Simulation summary

We ran r2SCAN shifted to the HSE06 gap on tetragonal Mn₂HfSe₄ in P4₁22, #91 and found that its static refractive index n(0) is 2.82, its optical permittivity ε_opt is 7.94, its real part of the complex refractive index at 589 nm is 3.30, its birefringence in the long-wavelength limit is 0.011, its birefringence at 589 nm is 0.016 and its lowest photon energy with direct absorption coefficient α_dir ≥ 1 μm⁻¹ is 1.95 eV.